Computed values

KMgBO3 (P213) by r2SCAN (on a learned potential's structures, which DFT didn't relax again where its forces were small, with any size correction from that potential's own relaxations) → migration barrier for Mg by vacancies 3.46 eV